* InAlPAs (space group No. 25): evGW0@r²SCAN calculated E_gap 1.7 eV
* SrNb2Ir2 (space group No. 139): hybrid DFT (HSE06) calculated E_gap 0.0 eV
* Ti3Ru4Al (space group No. 47): hybrid DFT (HSE06) calculated E_gap 0.0 eV
* SnSi4C5 (space group No. 156): DFT (r2SCAN) calculated E_gap 0.9 eV